Computed values

a single Mo adatom on fcc Co(100) was studied in RPBE, where its distance to the nearest Co atom (at its lowest site) equals 2.32 Å, its height above the clean surface's outermost atom (at its lowest site) equals 1.49 Å, its Bader charge (at its lowest site) equals 0.32 e and its magnitude of its Hirshfeld spin moment (at its lowest site) equals 0.98 μB.